DFT results

* Ag₃Br₈Np in R-3m: r²SCAN+rVV10 calculated E_gap 0.00 eV
* FePt₂ in Cmcm: r²SCAN calculated E_gap 0.00 eV
* In₄MnS₈Sn in R3m: HSE06 calculated E_gap 0.00 eV
* AuPd₂W in P4/mmm: r²SCAN calculated E_gap 0.00 eV